{"compound": "Ni2AuSn4", "space_group": "R-3m", "method": "r2SCAN + Boltzmann transport", "remark": "this method missed its lab check", "a-axis phonon-limited resistivity at 295 K [uOhm cm]": 7.84, "c-axis phonon-limited resistivity at 295 K [uOhm cm]": 19.2, "orientationally averaged phonon-limited resistivity at 295 K [uOhm cm]": 9.77}
{"compound": "rock-salt YS", "space_group": "#225", "method": "RPBE + Boltzmann transport", "remark": "the same calculation in r2SCAN missed its lab check", "electron-phonon resistivity ρe-ph at T = 295 K [uOhm cm]": 30.1, "electron-phonon resistivity ρe-ph at T = 373 K [uOhm cm]": 38.4}